Compound  Space group  Method  Maximum dynamically screened moment of a d shell in the paramagnetic state [μ_B]  Largest unscreened (instantaneous) d-shell local moment [μ_B]  m*/m_band
LaNb2Al4 intermetallic  I4/mmm  PBEsol+DMFT  0.150  1.766  1.069